DFT results

Task: estimate the r²SCAN+rVV10 result for a surface Ti atom (bonded to 7 Si, and to Br of the adsorbate; level with the adsorbate-free surface's top heavy atom) beside adsorbed atomic Br on bare (001) surface of C54-TiSi2 (adsorbed at an areal density of 0.64/nm²) (remark: the thin slab distorts; the surface is metastable, as it has a lower form; includes a rearrangement of the slab; a bond of the surface opens).
Answer: smallest bond length d(Ti–Si) 2.59 Å, maximum Ti–Si bond length 2.83 Å and Ti–Br(ads) bond length 2.77 Å